N12 gives ordered Ge₀.₅Sn₀.₅S₀.₇₅Se₀.₂₅ in Cm (remark: doubtful) an effective mass of electrons of 0.37 m0.